{"compound": "the aqueous cleavage of the Si-As bond of Si(OH)3-AsH2 (a cluster model of arsenic-doped silicon) by water", "system": "3 further explicit waters, in pure water, associative path", "method": "ωB97M-V/C-PCM//B3LYP-D4", "remark": "this method missed its lab check; in ωB97M-V/SMD it lies below a neighboring minimum, so is no barrier from that side", "G(TS1) − G(separated reactants) for Si–O formation at 25 °C [kJ/mol]": 56.9, "ΔG(TS3, 2 H transfers) vs. separated reactants at 25 °C [kJ/mol]": 61.2}